Calculated properties

Crystal  Space group  System  Theory  Remark  Defect formation energy [eV]
PbFe2HfO6  Amm2  neutral interstitial oxygen, 30-atom cell, from the pure elements  BEEF-vdW  not the ground state; doubtful: it includes the strain energy of another functional's geometry  0.53